{"formula": "Pb5SSe2Te2", "sg": "Immm, no. 71", "case": "(100) face, 8.8 Å thick", "xc": "vdW-DF2", "calculated Eg (direct) [eV]": 0.572}